DFT results

At the r²SCAN+rVV10 level, NaIn2PaBr8 in P2/m shows a dNN(Pa–Br) of 2.68 Å, a dNN(In–Br) of 2.93 Å and a dNN(Na–Br) of 2.99 Å.
At the HSE06 level, C26H26F6N8O6Si in P-1 shows a calculated smallest direct gap of 3.02 eV and a calculated Eg (with SOC) of 2.90 eV.
According to r2SCAN, SrPd12P6 in R-3m has a plasma energy of 1.93 eV, an rms band velocity at the Fermi level of 1.98 ×10⁵ m/s, a product of electrical resistivity ρ and carrier mean free path λ of 30.1 ×10⁻¹⁶ Ω m², a lowest free-carrier plasma energy of 1.87 eV, a maximum plasma frequency of 2.04 eV and a resistivity scaling figure of merit ρλ for the best axis of 28.4 ×10⁻¹⁶ Ω m².
According to r²SCAN+U, KCo(CO3)(PO4) in P-1 has a Co quadrupolar coupling constant CQ (absolute value) of 134 MHz, a highest zero-field quadrupole resonance frequency of the Co nuclei of 27.4 MHz, a C-site Vzz of 2.53 ×10²¹ V/m², a C-site field-gradient asymmetry parameter of 0.69, a P-site Vzz of -1.01 ×10²¹ V/m² and a P-site field-gradient asymmetry parameter of 0.85.
At the r²SCAN+U level, CsFeBP2O8(OH) in P21/c shows a Cs-site Vzz of 5.46 ×10²¹ V/m², a Cs-site field-gradient asymmetry parameter of 0.84, a Cs quadrupolar coupling constant CQ (absolute value) of 0.453 MHz, a highest zero-field quadrupole resonance frequency of the Cs nuclei of 0.090 MHz, a Fe-site Vzz of 2.10 ×10²¹ V/m² and a Fe-site field-gradient asymmetry parameter of 0.86.
At the r2SCAN level, SrMg3Zn in P21/m shows a formation energy from the elements of -0.09 eV/atom.
At the r2SCAN level, CaY2Ni4Ga2 in C2/m shows a plasma energy of 3.36 eV, an rms band velocity at the Fermi level of 3.53 ×10⁵ m/s, a product of electrical resistivity ρ and carrier mean free path λ of 17.1 ×10⁻¹⁶ Ω m², a lowest free-carrier plasma energy of 2.37 eV, a maximum plasma frequency of 4.47 eV and a resistivity scaling figure of merit ρλ for the best axis of 10.8 ×10⁻¹⁶ Ω m².
At the r2SCAN level, BaPd2F11 in I4/mcm shows a magnetization M of 0.07 μ_B/atom.
According to r2SCAN, BaFe2AsN2 in P21/m has an As-site Vzz of -8.73 ×10²¹ V/m², an As-site field-gradient asymmetry parameter of 0.19, an As quadrupolar coupling constant CQ (absolute value) of 65.7 MHz and a highest zero-field quadrupole resonance frequency of the As nuclei of 33.0 MHz.
According to r²SCAN+rVV10, MgZnBi in C2/m has a density of states at the Fermi level of 0.19 per eV per atom.
According to r²SCAN+rVV10, BaSrNi in P21/m has a stiffness coefficient c11 of 22.7 GPa, a stiffness coefficient c12 of 7.5 GPa, a stiffness coefficient c13 of 6.5 GPa, a stiffness coefficient c22 of 45.5 GPa, a stiffness coefficient c23 of 4.7 GPa and a stiffness coefficient c33 of 29.8 GPa.
According to r2SCAN, Ba7H12Br2 in P-6 has a splitting of the top two valence bands of 0.00 eV.